Computed values

We ran HSE on Mo2N (I41/amd) and found that its density of states N(E) averaged over approximately E_F ± 0.2 eV is 0.527 states/eV per atom.
We ran B1WC on In₂Al₃As₄Bi (I4̄m2, tetragonal) and found that its calculated minimum direct band gap is 0.942 eV.
We ran HISS on ZrGa (Cmcm, orthorhombic) and found that its density of states N(E) averaged over approximately E_F ± 0.2 eV is 0.412 states/eV per atom and its average Fermi velocity is 5.831 10⁵ m/s.
We ran r²SCAN on Gd₂Ni₈SiGe (Immm, orthorhombic) and found that its atomic volume is 13.6 Å3/atom.